DFT results

We ran vdW-DF-cx on AsCd2Ge2P3 [No. 5] (-1% strain applied along the [100] axis) and found that its E_strain is 0.492 meV/atom and its uniaxial stress σ (positive in tension) is -0.658 GPa.
When ordered Cd0.5Mg0.5S [No. 31] (uniaxial strain ∥ [001]: +2.4%, transverse dimensions constant) is calculated with r2SCAN+D3(BJ)-ATM, the E_strain is 3.147 meV/atom and the uniaxial stress σ (positive in tension) is 1.763 GPa.
When Br6K2LaRb [No. 146] (+1% equibiaxial strain in (0001)) is calculated with PBEsol, the E_strain is 0.473 meV/atom and the average in-plane stress (tensile positive) is 0.188 GPa.
When Cl6KMgP [No. 149] (+3.6% equibiaxial strain in (10-10)) is calculated with r2SCAN, the E_strain is 4.863 meV/atom and the average in-plane stress (tensile positive) is 0.765 GPa.
When As2NaO7Y [No. 5] (+1% strain applied along the [100] axis) is calculated with r2SCAN, the E_strain is 0.397 meV/atom and the uniaxial stress σ (positive in tension) is 0.881 GPa.
We ran rev-vdW-DF2 on BSe [R-3m] (+2% biaxial strain in the (0001) plane) and found that its E_strain is 10.36 meV/atom and its average in-plane stress (tensile positive) is 4.930 GPa.
We ran r2SCAN+rVV10 on BN [No. 42] (under +1.8% shear between [001] and [010]) and found that its E_strain is -0.036 meV/atom and its shear stress component is -0.070 GPa.
We ran r2SCAN on ordered Mg0.5Hg0.5Te [No. 115] (+0.5% equibiaxial strain in (001)) and found that its E_strain is 0.210 meV/atom and its average in-plane stress (tensile positive) is 0.191 GPa.
We ran PET-MAD-S 1.6+D3(BJ) (machine-learned potential) on fluorite-type Cl2Sr (-3% equibiaxial strain in (001)) and found that its E_strain is 14.62 meV/atom and its average in-plane stress (tensile positive) is -2.905 GPa.
When BaCu2O2 [I41/amd] (+4.5% shear strain between [100] and [001]) is calculated with LDA, the E_strain is 1.612 meV/atom and the shear stress component is 0.743 GPa.
When beta-BeO (+1.5% equibiaxial strain in (110)) is calculated with Tersoff (force field), the E_strain is 4.542 meV/atom and the average in-plane stress (tensile positive) is 5.635 GPa.
When Cu3S3SeV [No. 160] (uniaxial strain ∥ [11-20]: +1.5%, transverse dimensions constant) is calculated with r2SCAN, the E_strain is 1.078 meV/atom and the uniaxial stress σ (positive in tension) is 1.135 GPa.